Computed values

compound; case; theory; remark; harmonic wavenumber (intensity-weighted mean) [cm-1]
(101)-oriented alpha-cristobalite SiO2 with 4.9 Q3 Si-OH surface sites per nm²; "band of the Si-O stretch of OH bonded to Si (mixed with the motion of the slab's own bonds; bend of OH bonded to Si; 5 modes per cell) at the reacting site before the step Ta-O-H* + HfCl4 → Ta-O-HfCl3* + HCl (earlier: TaCl5 binds at O-H and loses Cl as HCl, then H2O replaces the grafted group's Cl with OH, releasing HCl (four times)), cell covering 1.6 square nanometres"; rev-vdW-DF2; such values missed their lab check in r2SCAN+rVV10; 916